{"formula": "tetragonal W₃Mo₄", "sg": "I4/mmm", "case": "V_W⁰ center (next to 8 Mo), 35-atom supercell, W-rich conditions", "xc": "SCAN+rVV10", "remark": "doubtful: it includes the strain energy of another functional's geometry", "formation energy [eV]": 3.37}
{"formula": "orthorhombic ZrFe₁₂", "sg": "Immm", "case": "Nᵢ⁰ center, 26-atom supercell, Fe-rich conditions", "xc": "DFT (PBEsol)", "remark": "doubtful: it relaxed to a cell whose proportions differ from the given one's by over 8%", "formation energy [eV]": -1.29}
{"formula": "K2PdNiH6", "sg": "P-3m1", "case": "neutral Ni interstitial, 30-atom cell, from the pure elements", "xc": "HSE06 hybrid DFT", "remark": "doubtful: it includes the strain energy of another functional's geometry", "formation energy [eV]": 0.90}
{"formula": "monoclinic PbBiO₂F", "sg": "P2₁/m", "case": "V_O⁰ center (next to 1 Bi and 3 Pb), vs. pure elements, 30 atoms/cell", "xc": "r2SCAN meta-GGA", "formation energy [eV]": 3.84}
{"formula": "rhombohedral InGa₄P₂Sb₃", "sg": "R3m", "case": "V_Sb⁰ center (site 1 of 3), vs. pure elements, 30 atoms/cell", "xc": "MS0", "remark": "doubtful: it includes the strain energy of another functional's geometry", "formation energy [eV]": 2.98}
{"formula": "L13 Pt₃Cu", "case": "Pt_Cu⁰ center, 32-atom supercell, Cu-rich conditions", "xc": "HSE06 hybrid DFT", "remark": "doubtful: it includes the strain energy of another functional's geometry", "formation energy [eV]": 1.18}
{"formula": "stillwellite-type SrBPO₅", "case": "V_O⁰ center (next to 1 P), vs. pure elements, 24 atoms/cell", "xc": "WC", "remark": "doubtful: it includes the strain energy of another functional's geometry", "formation energy [eV]": 4.22}
{"formula": "tetragonal Ni₃Zn", "sg": "I4/mmm", "case": "V_Zn⁰ center, 32-atom supercell, Ni-rich conditions", "xc": "r2SCAN+rVV10", "remark": "doubtful: it includes the strain energy of another functional's geometry", "formation energy [eV]": 2.05}
{"formula": "tetragonal TaNi₁₄Ga", "sg": "P4/mmm", "case": "V_Ni⁰ center (site 3 of 5), vs. pure elements, 32 atoms/cell", "xc": "PET-OMat-S (machine-learned potential)", "formation energy [eV]": 1.82}
{"formula": "monoclinic AgBiW₂O₈", "sg": "C2/m", "case": "V_O⁰ center (site 3 of 5), vs. pure elements, 24 atoms/cell", "xc": "r2SCAN meta-GGA", "formation energy [eV]": 4.56}
{"formula": "Ta2VFe3", "sg": "P63/mmc", "case": "neutral Ta vacancy, 36-atom cell, from the pure elements", "xc": "PET-OMat-S (machine-learned potential)", "formation energy [eV]": 3.18}
{"formula": "Hf7C3", "sg": "R-3m", "case": "neutral Hf vacancy (site 2 of 4), 30-atom cell, Hf-rich", "xc": "r2SCAN meta-GGA", "formation energy [eV]": 7.66}
{"formula": "monoclinic K₂PbHfSe₄", "sg": "P2/m", "case": "Seᵢ⁰ center, vs. pure elements, 32 atoms/cell", "xc": "WC", "remark": "doubtful: it includes the strain energy of another functional's geometry", "formation energy [eV]": 0.58}
{"formula": "cubic YCu₆O₈Cl", "sg": "Fm-3m", "case": "Yᵢ⁰ center, vs. pure elements, 32 atoms/cell", "xc": "MACE-MPA-0 (machine-learned potential)", "formation energy [eV]": -5.06}
{"formula": "hexagonal CaPtGa", "sg": "P-6m2", "case": "V_Ca⁰ center, vs. pure elements, 36 atoms/cell", "xc": "DFT (PBEsol)", "formation energy [eV]": 3.08}
{"formula": "rhombohedral GaAlAsSb", "sg": "R3m", "case": "As_Sb⁰ center (next to 1 Al and 3 Ga), vs. pure elements, 32 atoms/cell", "xc": "MACE-MPA-0 (machine-learned potential)", "formation energy [eV]": -0.46}
{"formula": "monoclinic La₂YLuO₆", "sg": "P2₁/c", "case": "V_O⁰ center (site 3 of 3), vs. pure elements, 40 atoms/cell", "xc": "DFT (PBEsol)", "formation energy [eV]": 6.59}
{"formula": "Zr4PdAu", "sg": "P4/mmm", "case": "neutral Pd vacancy, 24-atom cell, from the pure elements", "xc": "r2SCAN meta-GGA", "formation energy [eV]": 2.28}
{"formula": "CaSc2Cu9", "sg": "C2/m", "case": "neutral Cu-on-Sc antisite, 36-atom cell, from the pure elements", "xc": "HSE06 hybrid DFT", "remark": "doubtful: it includes the strain energy of another functional's geometry", "formation energy [eV]": 0.29}
{"formula": "monoclinic La₇RuPt₄", "sg": "Cm", "case": "Pt_La⁰ center (site 6 of 7), vs. pure elements, 36 atoms/cell", "xc": "DFT (PBEsol)", "formation energy [eV]": 1.34}
{"formula": "trigonal W₂MoSiC₄", "sg": "P3m1", "case": "V_C⁰ center (next to 3 Mo and 1 W), vs. pure elements, 32 atoms/cell", "xc": "SCAN+rVV10", "remark": "doubtful: it includes the strain energy of another functional's geometry", "formation energy [eV]": 0.25}
{"formula": "TiRhCu4", "sg": "F-43m", "case": "neutral Rh vacancy, 24-atom cell, from the pure elements", "xc": "DFT-LDA", "remark": "doubtful: it includes the strain energy of another functional's geometry", "formation energy [eV]": 2.61}
{"formula": "tetragonal TiNbPdZn", "sg": "P4mm", "case": "Pd_Nb⁰ center, vs. pure elements, 32 atoms/cell", "xc": "HSE06 hybrid DFT", "remark": "doubtful: it includes the strain energy of another functional's geometry", "formation energy [eV]": -0.60}
{"formula": "monoclinic Pb₄SSe₂Te", "sg": "P2/m", "case": "Se_S⁰ center, vs. pure elements, 32 atoms/cell", "xc": "DFT-LDA", "formation energy [eV]": 0.08}
{"formula": "triclinic LiH₃Se₂O₆", "sg": "P1", "case": "Seᵢ⁰ center, vs. pure elements, 72 atoms/cell", "xc": "HSE06 hybrid DFT", "formation energy [eV]": 2.38}
{"formula": "orthorhombic Au₈CuSn₂", "sg": "Immm", "case": "Cᵢ⁰ center, vs. pure elements, 33 atoms/cell", "xc": "r2SCAN+D3(BJ)-ATM", "formation energy [eV]": 3.39}
{"formula": "Pd12NiSn3", "sg": "P4/mmm", "case": "neutral Pd vacancy (site 1 of 5), 32-atom cell, from the pure elements", "xc": "r2SCAN+rVV10", "formation energy [eV]": 0.95}
{"formula": "Au5Cu3Sn8", "sg": "P3m1", "case": "neutral Au interstitial, 48-atom cell, from the pure elements", "xc": "rev-vdW-DF2", "remark": "doubtful: it includes the strain energy of another functional's geometry", "formation energy [eV]": 0.89}
{"formula": "tetragonal Ga₂Al", "sg": "P4/mmm", "case": "Alᵢ⁰ center, 54-atom supercell, Ga-rich conditions", "xc": "r2SCAN meta-GGA", "formation energy [eV]": 0.42}
{"formula": "tetragonal La₃GaO", "sg": "P4/mmm", "case": "Gaᵢ⁰ center, vs. pure elements, 25 atoms/cell", "xc": "HSE06 hybrid DFT", "remark": "doubtful: it includes the strain energy of another functional's geometry", "formation energy [eV]": 0.52}
{"formula": "Hf5NbN6", "sg": "P-6m2", "case": "neutral H interstitial, 48-atom cell, from the pure elements", "xc": "HSE06 hybrid DFT", "remark": "doubtful: it includes the strain energy of another functional's geometry", "formation energy [eV]": 0.26}
{"formula": "Nb12MoAl3", "sg": "Pmmm", "case": "neutral Al vacancy (site 1 of 2), 32-atom cell, from the pure elements", "xc": "r2SCAN+D3(BJ)-ATM", "formation energy [eV]": 4.45}